crystal & system & theory & remark & result \\
\hline
Si(110):H with one Si–H bond per top-layer atom & reaction Si-H* + HfCl4 → Si-Cl* + HfHCl3, lateral cell area 1.25 nm², under 10 Pa of gas & transition-state theory on rev-vdW-DF2//r2SCAN+rVV10 & this method missed its lab check on sticking probabilities & log10 of the site-normalized net reaction rate in s⁻¹ at 150 °C, with competing channels neglected -12.8; log10 of the site-normalized net reaction rate in s⁻¹ at 250 °C, with competing channels neglected -10.4; log10 of the site-normalized net reaction rate in s⁻¹ at 350 °C, with competing channels neglected -8.8; log10 of the site-normalized net reaction rate in s⁻¹ at 450 °C, with competing channels neglected -7.6 \\
amorphous HfO$_2$ with 6.7 OH/nm² & diethylzinc adsorbed on a full inhibitor layer of butanethiol (bound by BuSH + OH* → C4H9S* + H2O; 3.3 per nm²), surface cell area 1.19 nm² & optB88-vdW//r2SCAN+rVV10 & not checked against measurements; one patch of a glass that a learned potential made & non-dissociative adsorption energy (negative if bound) -0.69 eV \\
native-oxide model for ruthenium consisting of a disordered RuO$_2$ layer on Ru(0001) with 3.8 OH per square nanometre & reaction AlMe2(OiPr) → AlMe(OiPr)* + Me* (AlMe2(OiPr) = isopropoxodimethylaluminium), surface cell area 1.57 nm² & r2SCAN+rVV10 & this method missed its lab check on barriers; a higher saddle may lie on the way; a lower, reacted state exists; a structure isn't fully relaxed; one patch of a glass that a learned potential made; the adsorbed molecule has a nearly broken bond; the reference surface relaxed to a lower form & reaction barrier from the adsorbed state 0.13 eV \\
bare (100) face of TiN & reaction MoCl5 → MoCl4* + Cl* at a full inhibitor layer of methanesulfonic acid (bound by MeSO3H → CH3SO3* + ½ H2; 5.6 per nm²), less one molecule per cell,, lateral cell area 1.78 nm², under 10 Pa of gas & transition-state theory on optB88-vdW//r2SCAN+rVV10 & not checked against measurements; each molecule is taken to wait as the bound ion; from a constrained structure, not a true saddle; the adsorbed precursor is ionized, so this holds only at about one per cell; with estimated vibrations & activation energy of the reaction from the adsorbed state, from the local Arrhenius slope at 400 °C 0.47 eV; log k (base 10, k in s⁻¹) for the surface reaction from the adsorbed state at 400 °C 7.3; log10 of the site-normalized forward reaction rate in s⁻¹ at 400 °C, treating the reaction as irreversible 3.8 \\